Calculated properties

Crystal	Symmetry	Case	Functional	Remark	Result
decomposition of CH2NH* into CHNH* and H* over the Mo/Si-terminated (110) facet of MoSi2 in its tetragonal phase	-	-	rev-vdW-DF2	this method missed its lab check	transition-state energy relative to the adsorbed reactant 0.62 eV; E_a,app (from the gas-phase reactant) -1.54 eV
Ni solute at the Σ9 (221)[1-10] STGB in fcc Cu	-	solute coverage 1.3 atoms/nm²	r²SCAN	this method missed its lab check; the solute's site lies off the boundary plane	lowest segregation energy E_seg,min with respect to the most stable solute site in bulk Cu (negative if bound) 0.00 eV
titanium(III) nitride	Fm-3m, #225	randomly placed Al atoms on Ti sites, 12.0 defects per 100 lattice sites, i.e. 24% of the Ti sublattice	GGA-PBEsol	-	typical Al–Al NN distance 2.90 Å; typical d_NN(Al→Ti) 2.96 Å; typical d_NN(Al→N) 2.01 Å; typical Ti–Ti NN distance 2.91 Å; typical d_NN(Ti→N) 2.07 Å; typical N–N NN distance 2.85 Å
polar orthorhombic (Pca21) HfO2 with Y on 6.25% of the cation sites and compensating vacancies on 1.56% of the O sites	-	(111) film at -3% biaxial strain, one quasi-random Hf30Y2O63 cell	GGA-PBEsol	not checked against measurements	orientationally averaged static dielectric constant, clamped cell 21.6; static dielectric constant perpendicular to the film plane at constant strain 23.0; ε_∞ (mean) 5.09; static dielectric constant along the long a axis at fixed strain 18.8; static dielectric constant along b at fixed strain 22.6; clamped static relative permittivity along the polar axis c 23.3
rutile TiO2	-	(100) film clamped to the lattice of SnO2, space group Pnn2, the ideal rutile cell's axes	GGA-PBEsol	not checked against measurements; undoped rutile TiO2 comes out much too soft	average Ti polar off-centering along a 0.000 Å; polar displacement parallel to b averaged over titanium sites 0.000 Å; mean Ti polar displacement along the c axis 0.313 Å
indium gallium zinc oxide	P2/m, #10	Ir at the Ga position, no cation disorder, net spin moment per supercell 1 μB in charge state +1 and 2 μB in charge state 0	DD-r2SCAN	-	ε(+/0) − E_v 2.63 eV; E_c − ε(+/0) 1.45 eV
Hf0.5Zr0.5O2 in the polar orthorhombic Pca2_1 structure with Ca replacing 3.12% of the cations and O vacancies on 1.56% (compensating) and 1.56% (uncompensated) of the O sites	-	σ = 0, Zr16Hf15CaO62 SQS (one configuration), homogeneous P reversal through Pbcm, O anions traversing the metal planes	r²SCAN	not checked against measurements	polarization switching barrier 161.1 meV per formula unit; energy of the polarization-reversed state with respect to the starting state, for a fixed dopant arrangement 8.9 meV per formula unit; P_s along c (ΔP/2) 67.7 μC cm⁻²
the gas-phase dissociative ionization e⁻ + NbOBr → NbO⁺ + Br + 2 e⁻	-	-	B2GP-PLYP-D3(BJ)//ωB97X-D3(BJ)	not checked against measurements	minimum energy thermochemically required for the reaction at 0 K 11.04 eV
the reactant complex of the gas-phase oxidative addition Co(CO)2(NO) + H2O → CoH(OH)(CO)2(NO)	-	singlet	r2SCAN-D4//ωB97X-D3(BJ)	not checked against measurements; spin-contaminated	ΔH(298 K) relative to separated reactants -58.6 kJ mol⁻¹
SiO2(101) (α-cristobalite, NH2 coverage 4.9 nm⁻²)	-	reaction N-H* + HfCl4 → N-HfCl3* + HCl, in-plane cell area 1.63 nm²	HSE06-D3(BJ)//r2SCAN+rVV10	r2SCAN+rVV10 missed its lab check on barriers; the slab has a lower form; the surface is metastable, as it has a lower form	ΔE‡ (from the adsorbed state) 1.20 eV; TS energy relative to separated reactants -0.61 eV
Si–O bond cleavage in Si(OH)F2-OSi(OH)3 (a cluster model of SiO2) by HF2⁻ in aqueous solution	-	3 additional explicit water molecules, 1 M etchant, associative mechanism	ωB97M-V/SMD//B3LYP-D4	this method missed its lab check	ΔG(separated reactants → reactant complex) at 25 °C -5.8 kJ mol⁻¹; activation free energy ΔG‡ from the isolated reactants to TS1 at 25 °C (H transfer with formation of the Si-F bond) 4.7 kJ mol⁻¹; free energy of intermediate 1 (adduct) at 25 °C with respect to the separated reactants -21.1 kJ mol⁻¹; ΔG(TS2, Si–F formation + H transfer) vs. separated reactants at 25 °C 24.4 kJ mol⁻¹; relative Gibbs energy of the adduct INT2 (25 °C, separated reactants as zero) 7.5 kJ mol⁻¹; Gibbs energy ΔG at 25 °C of the third intermediate (an adduct) referenced to infinitely separated reactants -8.7 kJ mol⁻¹
amorphous TiO2 surface bearing 4.1 OH groups per nm²	-	HfCl4 adsorbed on a full inhibitor layer of aniline (bound by aniline + OH* → C6H6N* + H2O; 2.7 per nm²), less one molecule per cell,, in-plane cell area 1.46 nm²	transition-state theory on HSE06-D3(BJ)//r2SCAN+rVV10	not checked against measurements; one patch of a glass that a learned potential made; with estimated vibrations	Arrhenius activation energy for molecular desorption (250 °C) 2.74 eV; log10(k_des/s⁻¹) for molecular desorption at 150 °C -14.8; log10(k_des/s⁻¹) for molecular desorption at 250 °C -8.6; log10(k_des/s⁻¹) for molecular desorption at 350 °C -4.3
gaseous Sc(SH)2⁻	-	singlet, anion of: bis(sulfanyl)scandium	r2SCAN-D4//ωB97X-D3(BJ)	-	singlet-to-triplet electronic energy change 0.16 eV
gas-phase dissociative ionization e⁻ + MgH(vinyl) → Mg(vinyl) + H⁺ + 2 e⁻	-	-	PBE0-D3(BJ)//ωB97X-D3(BJ)	not checked against measurements	minimum energy thermochemically required for the reaction at 0 K 16.41 eV
an isolated pair of neutral F and Mn atoms	-	lowest electronic state found, relative to the separate atoms	scalar-relativistic PBE0	not checked against measurements	pair potential V(r) at r = 0.9 Å 48.47 eV; pair potential V(r) at r = 1 Å 29.49 eV; pair potential V(r) at r = 1.1 Å 16.67 eV; pair potential V(r) at r = 1.2 Å 7.768 eV; pair potential V(r) at r = 1.3 Å 2.337 eV; pair potential V(r) at r = 1.4 Å -0.859 eV
H-covered 4H-SiC(000-1) with bilayer steps	-	reaction Al(CH3)3(g) + H* → Al(CH3)2* + CH4(g) (exchange with a surface group; the two bonds swap partners) at a surface Si atom at a step's edge, 2.62 nm² cell	ωB97M-V//r2SCAN+rVV10	not checked against measurements	precursor-state adsorption energy before reaction (negative = bound) -0.77 eV; reaction energy from separated reactants to separated products -0.13 eV; reaction energy excluding product desorption (separated reactants to adsorbed products) -0.32 eV; E_des (product) 0.19 eV
gas-phase reaction MoOF4 + Si(OH)3(Si(OH)3) → MoO(Si(OH)3)F3 + SiF(OH)3	-	second reactant: a molecular model of an oxygen vacancy, which is an Si-Si bond; surface modeled: silica	PW6B95-D3(BJ)//ωB97X-D3(BJ) (ωB97X-V for some structures)	not checked against measurements; another of the model's groups binds in the highest saddle, which may lie too low	activation enthalpy at 298 K relative to the separated reactants on the singlet surface 48.1 kJ mol⁻¹
Si(001)-(2×1) with SB steps lacking rebonded edge atoms and H passivation away from the reaction site	-	reaction SiCl4(g) → SiCl3* + Cl* (dissociative adsorption) at two neighbouring atoms of a step's edge (bare Si and bare Si), in-plane supercell area 4.73 nm²	r2SCAN+rVV10	-	ZPE correction to the activation barrier, relative to the adsorbed state -0.02 eV; zero-point energy correction to the transition-state energy relative to the separated reactants -0.01 eV; ΔE_ZPE of adsorption, prior to reaction 0.01 eV; zero-point energy correction to the reaction energy from the separated reactants to the product 0.03 eV
clean Mo(110) surface	-	Cl atom (bonded to 3 Mo of the surface; one of 4 alike) of reacted Si2Cl6 (split into 2 × ClSi (on Mo) and 4 × Cl (on Mo)), coverage = 0.89/nm2	r2SCAN ΔSCF on r2SCAN+rVV10 geometries	not checked against measurements; other products may be lower	Cl 2p3/2 binding energy plus the adsorbate-free surface's work function minus the 2p3/2 binding energy of Cl bonded to Si in gaseous Si2Cl6 -2.58 eV; initial-state part of BE(Cl 2p3/2) + Φ(adsorbate-free surface) − BE(2p3/2 of Si-bonded Cl in Si2Cl6 gas) 0.43 eV; Cl 2p3/2 final-state shift (screening part only) vs. Si-bonded Cl in Si2Cl6(g), after adding the adsorbate-free surface work function -3.01 eV
germanium	-	Sb–vacancy pair (Sb_{Ge}–v_{Ge}), spin magnetic moments of 1 and 0 μB in charge states -2 and -3, respectively	HSE	less sure for a partly filled level; depends on the cell's size	ε(2−/3−) − E_v 0.55 eV; E_c − ε(2−/3−) 0.24 eV
surface-hydroxylated α-Al2O3(0001) with bridge-bonded OH at an areal density of 15.3 nm⁻²	-	band of the C-H stretch of CH bonded to two C and Hf (the lower in wavenumber of 2 such; one mode per cell) at the reacting site after the step O-H* + Hf(MeCp)2Me(OMe) → O-Hf(MeCp)2(OMe)* + CH4, 1.4 nm² per periodic cell	r2SCAN+rVV10	such values missed their lab check in r2SCAN+rVV10; the product may have lower forms	wave number (harmonic) 3130 cm-1; ν_anh (Morse estimate) 3004 cm-1; harmonic frequency of the deuterated isotopologue (D replacing H) 2304 cm-1
amorphous In-Ga-Zn oxide (In:Ga:Zn = 4:2:3)	-	In atom (bonded to 5 O and 1 H; to 6 O without the defect; 2.00 Å from the defect) at an O vacancy holding one H (charge +1; as H on metal; the missing O was bonded to 2 In and 2 Zn; nearest metals In at 2.0 Å, Zn at 2.2 Å, In at 2.3 Å, Zn at 2.6 Å and In at 3.4 Å)	HSE06 on r2SCAN geometries	such values missed their lab check, which had only other elements; a learned potential made the glass	quadrupole coupling constant C_Q of ¹¹⁵In 158 MHz
aluminium nitride	-	H at the N position, charge state 0, off-center H resembling a vacancy-interstitial pair, defect density 1e20 cm⁻³, directional average	PBEsol (partly with r2SCAN force constants) + T-matrix and Boltzmann transport	the same calculation in r2SCAN missed its lab check	LTC at 300 K with the defect modelled solely by its mass difference ΔM 294 W m-1 K-1; lattice thermal conductivity at 300 K with defect scattering from force-constant changes only 124 W m-1 K-1
amorphous HfO2 surface bearing 6.7 OH groups per nm²	-	HfCl4 adsorbed, in-plane cell area 1.19 nm²	transition-state theory on r2SCAN+rVV10	not checked against measurements; one patch of a glass that a learned potential made	Arrhenius activation energy for molecular desorption (250 °C) 2.73 eV; log10 of the frequency factor for molecular desorption in s⁻¹ at 250 °C 17.6; log10(k_des/s⁻¹) for molecular desorption at 150 °C -15.0; log10(k_des/s⁻¹) for molecular desorption at 250 °C -8.7; log10(k_des/s⁻¹) for molecular desorption at 350 °C -4.5; log10(k_des/s⁻¹) for molecular desorption at 450 °C -1.5
wurtzite AlN with Mg on 4.17% of the cation sites and Hf on 4.17% of the cation sites	-	stress-free, one quasi-random Al44Mg2Hf2N48 cell	DFT-LDA	-	κ_⊥ (static, perpendicular to c, fixed strain) 8.32; static relative permittivity ε_r along c at constant strain 10.18
Mo-site Ge in free-standing 2H-MoS2 single layer	-	-	dielectric-dependent range-separated hybrid r2SCAN	such values missed their lab check	ε(−/2−) − E_v 2.34 eV; E_c − ε(−/2−) 0.41 eV; (-1/-2) transition level referenced to vacuum -4.32 eV
clean W(110) surface	-	reaction [C3H8N]* + Hf(NMe2)4 → NMe2* + [C3H8N]Hf(NMe2)3* (Hf(NMe2)4 = tetrakis(dimethylamido)hafnium) at a full inhibitor layer of trimethylamine (bound by NMe3 → C3H8N* + ½ H2; 3.4 per nm²), less one molecule per cell,, supercell area 1.48 nm², p_gas = 10 Pa	transition-state theory on rev-vdW-DF2//r2SCAN+rVV10	not checked against measurements; an unconfirmed saddle; with estimated vibrations	log10[k(250 °C)/s⁻¹] for the adsorbed precursor state reacting -9.1
hexafluorobutadiene adsorbed on β-Si3N4(0001) with 6.0 OH and 6.0 NH per nm²	-	undissociated, 0.67 molecules/nm²	r2SCAN+rVV10	the surface is metastable, as it has a lower form	shortest nonbonded distance from F of the adsorbed species to H of the substrate surface 2.40 Å; largest Δr(C–F) upon adsorption 0.018 Å
RuH2(PF3)3* ⟶ RuH(PF3)3* + H* dissociation on the mixed Ru/Si-terminated (110) facet of RuSi (CsCl type)	-	-	r2SCAN+rVV10//rev-vdW-DF2	this method puts whole depositions too far uphill	energy change of the surface reaction, each species adsorbed on its own -0.41 eV
gas-phase dissociative ionization e⁻ + MoCp2F2 → MoCpF2⁺ + Cp + 2 e⁻	-	-	PBE0-D3(BJ)//ωB97X-D3(BJ)	not checked against measurements; a ground state's spin is unsure	minimum energy thermochemically required for the reaction at 0 K 9.44 eV
boron monophosphide	F-43m, #216	As on P's site at the coherent twin boundary on (111), rotation twin, charge state 0, relative to the same site in the bulk	PBEsol on rescaled r2SCAN geometries (VASP)	not checked against measurements	site energy at 1.0 Å from the fault center toward the cation face (hexagonal stacking) -0.046 eV; segregation energy E_seg (negative if favorable) in locally cubic stacking, 1.6 Å from the fault center on the anion-face side -0.001 eV
gas-phase reaction Bi(SiMe3)3 → Bi(SiMe3)2 + SiMe3	-	-	a collision-limit estimate on CCSD(T)//PBE0-D3(BJ)	not checked against measurements	log10 of an upper bound on the high-pressure rate constant in s⁻¹ at 200 °C -6.1; log10 of an upper bound on the high-pressure rate constant in s⁻¹ at 300 °C -1.4; log10 of an upper bound on the high-pressure rate constant in s⁻¹ at 400 °C 1.8